SiH<sub>3</sub> adsorbed on the Br-precovered (6.4 nm⁻²), Si-terminated (112) surface of tetragonal WSi<sub>2</sub>, supercell area of 1.24 nm² | rev-vdW-DF2 (remark: the surface itself rearranges; the layer has a lower arrangement that the search missed) | minimum adsorbate–surface Si–W distance 2.55 Å | shortest bond between an Si atom of the adsorbate and an Si atom of the surface 2.70 Å | minimum adsorbate–surface H–Si distance 1.67 Å | max. Si-H bond length (adsorbate) 1.68 Å